{"formula": "InPSr", "sg": "P4/nmm", "xc": "r²SCAN", "lowest energy change on exchanging the positions of two dissimilar atoms [eV]": 1.43}
{"formula": "beta-sodium aluminate", "xc": "r²SCAN", "lowest energy change on exchanging the positions of two dissimilar atoms [eV]": 4.08}
{"formula": "Bi2CdSr2", "sg": "Cmc2_1", "xc": "r²SCAN+rVV10", "remark": "another defect is cheaper", "lowest energy change on exchanging the positions of two dissimilar atoms [eV]": 1.87}
{"formula": "GaMnNi3", "sg": "C2/m", "case": "elements: metals", "xc": "r²SCAN", "lowest energy change on exchanging the positions of two dissimilar atoms [eV]": 0.02}